Calculated properties

With r2SCAN+rVV10 with HSE06 band edges, we obtain for the Se vacancy in SbSe$_2$ (C2/m) (Wyckoff 4i, x = 0.41, y = 0, z = 0.44, growth conditions giving the defect its lowest formation energy) (remark: further charges may be stable) a defect formation enthalpy with the Fermi energy at midgap of 0.38 eV.
Calculations on Bi-site O in Hf$_2$RuPdBi$_2$ (I$\bar{4}$2d) (at the chemical potential limit most favorable to the defect) with r2SCAN with HSE06 band edges yield a defect formation enthalpy with the Fermi energy at midgap of 4.71 eV.
Calculations on S vacancy in HfS2 (Fd-3m) (in the growth that favours it most) with r2SCAN with HSE06 band edges (remark: further charges may be stable) yield a defect formation enthalpy with the Fermi energy at midgap of -0.14 eV.
Calculations on O-site F in strontium titanium oxide (SrTiO$_3$) (R$\bar{3}$c) (at the chemical potential limit most favorable to the defect) with r2SCAN with HSE06 band edges (remark: By its imaginary polar vibration the perfect crystal would distort at 0 K, and these numbers are for the undistorted form) yield a defect formation enthalpy with the Fermi energy at midgap of -1.54 eV.
Calculations on Sb on the Te site in antimony tritelluride (Sb$_2$Te$_3$) (C2/m) (Wyckoff 4i, x = 0.43, y = 0, z = 0.14, growth conditions giving the defect its lowest formation energy) with r2SCAN+rVV10 with HSE06 band edges (remark: further charges may be stable) yield a defect formation enthalpy with the Fermi energy at midgap of 0.61 eV.
Calculations on P on O's site in Dy2O3 (Ia-3) (in the growth that favours it most) with r2SCAN with HSE06 band edges (remark: further charges may be stable) yield a defect formation enthalpy with the Fermi energy at midgap of 2.77 eV.
Calculations on the Si vacancy in InSiP$_3$ (Pnma) (at the chemical potential limit most favorable to the defect) with r2SCAN with HSE06 band edges (remark: further charges may be stable) yield a defect formation enthalpy with the Fermi energy at midgap of 1.33 eV.
With r2SCAN with HSE06 band edges, we obtain for F vacancy in Ba3HfF10 (Cmcm) (site 8f at 0 0.4 0.04, in the growth that favours it most) a defect formation enthalpy with the Fermi energy at midgap of -1.95 eV.